First-principles data

Formula & Symmetry & System & Method & Contrast of the reflectance between polarisations at 800 nm [points] \\
\hline
Al2PtLi & Fm-3m, cubic & wavelength: 800, thickness: 10 & DFT (PBEsol) & 0 \\